Q: What does r2SCAN-L give for zinc orthosilicate (R-3)?
A: The calculated band gap is 3.12 eV.
In the lab, it shows a band gap of 5.4 eV (willemite).

Task: estimate the hybrid DFT (HSE06) result for Zn8Se4TeS3 (R3m).
Answer: calculated band gap 2.08 eV

Q: What does HISS give for Hf5Mn4Ga (P4/mmm)?
A: The calculated band gap is 0.00 eV.

Task: estimate the HSEsol result for Hf3Ir3GaGe2 (P-62m).
Answer: calculated band gap 0.00 eV

Q: What does hybrid DFT (HSE06) give for Ag2La4O(100) surface (I4/mmm) (12.4 Å film)?
A: The calculated band gap is 0.00 eV.

Q: What does HSEsol give for GaAgLa6 (I4/mmm)?
A: The calculated band gap is 0.00 eV.

Q: What does DFT (r2SCAN) give for the (010) surface of CuInSTe (Cc) (4.1 Å film)?
A: The calculated band gap is 1.64 eV.

Q: What does hybrid DFT (HSE06) give for CuAuPt4 (P4/mmm)?
A: The calculated band gap is 0.00 eV.

Task: estimate the DFT (PBEsol) result for Bi2Hg(10-10) surface (P-3m1) (7.8 Å film).
Answer: calculated band gap 0.00 eV

Q: What does MS1 give for CrMo8 (I4/mmm)?
A: The calculated band gap is 0.00 eV.

Q: What does hybrid DFT (HSE06) give for In4AuAg3Nb4 (Imm2)?
A: The calculated band gap is 0.00 eV.

Task: estimate the DFT-LDA result for a (110) slab of CuTiZr2 (about 11 Å thick, with Au for the outermost Cu).
Answer: calculated band gap 0.00 eV

Task: estimate the PBEsol+DMFT result for Ru2LaGeP (I4mm).
Answer: calculated band gap 0.00 eV

Q: What does WC give for CoLaSi3(100) surface (I4mm) (8.3 Å film)?
A: The calculated band gap is 0.00 eV.

Q: What does HSEsol give for the (110) surface of ZrTa2Nb3 (P4/mmm) (9.3 Å film)?
A: The calculated band gap is 0.00 eV.

Task: estimate the TASK result for Sn2AuAgSb2 (P-4m2).
Answer: calculated band gap 0.00 eV

Task: estimate the HSE12s result for the (100) surface of Pt2AuZn6 (C2/m) (8.1 Å film).
Answer: calculated band gap 0.00 eV

Task: estimate the BEEF-vdW result for Zr3Sn (Pmmn).
Answer: calculated band gap 0.00 eV
Measurements on Zr3Sn (A15, Pm-3n) find a band gap of 0 eV (a metal, no gap).

Q: What does HSE12 give for the (010) surface of TlTaSe3 (Pnma) (5.4 Å film)?
A: The calculated band gap is 2.00 eV.

Task: estimate the hybrid DFT (HSE06) result for ordered Cd0.5Hg0.5Te (Pnma).
Answer: calculated band gap 1.01 eV

Q: What does hybrid DFT (HSE06) give for the (100) surface of Rh3BSn (P4/mbm) (11.4 Å film)?
A: The calculated band gap is 0.00 eV.

Task: estimate the hybrid DFT (HSE06) result for In3P2As(010) surface (Cc) (12.6 Å film).
Answer: calculated band gap 1.61 eV

Q: What does sX-LDA give for InNa5O4 (Pmmn)?
A: The calculated band gap is 2.94 eV.

Task: estimate the hybrid DFT (HSE06) result for IrBaAs2(100) surface (Cmcm) (11.5 Å film).
Answer: calculated band gap 0.00 eV